Simulation summary

Within r²SCAN, KGa3 in I-4m2 is found to have a mean longitudinal optical phonon energy of 14 meV.
Sr3Ga2P4 in C2/c was studied in r²SCAN, where its mean longitudinal optical phonon energy equals 31 meV.